We ran r2SCAN on a neutral yttrium vacancy in Y-Co-Ga compound YCoGa (Pnma) (Y-rich) and found that its unrelaxed formation energy is 3.46 eV and its change of net moment is 0.9 μB.